Calculated properties

a-SiO2 functionalized with OH at 4.1 groups/nm², F atom (in F5W; bonded to W; one of 5 alike) of reacted WF6 (split into F5W (on O) and F (on Si)), coverage 0.69 per nm² by r2SCAN ΔSCF on r2SCAN+rVV10 geometries (remark: not checked against measurements; one small patch, and a learned potential made the glass; the surface is metastable, as it has a lower form; other products may be lower; less sure, as electrons probably drifted into a level that the hole pulls down) => core-level F 1s binding-energy shift (relative to F bonded to W in gaseous WF6) -1.26 eV, final-state (screening) part of the F 1s shift (relative to F bonded to W in gaseous WF6) -0.85 eV